DFT results

1. In8SbAs7 in F-43m, cubic: r2SCAN+rVV10 incompressibility 58 GPa
2. YIrGe2 in Immm, orthorhombic: r2SCAN incompressibility 134 GPa
3. ThNiAl in P-62m: r2SCAN incompressibility 109 GPa
4. CdInAsS in Pmn2_1, orthorhombic: r2SCAN incompressibility 58 GPa
5. AgAlSiO4 in R3c, rhombohedral: r2SCAN incompressibility 64 GPa
6. Sn8Te7Se in R3m: r2SCAN incompressibility 31 GPa
7. HgIn4Te3 in I-42m: r2SCAN+rVV10 incompressibility 32 GPa
8. Mn3Si in Fm-3m, cubic: r2SCAN incompressibility 194 GPa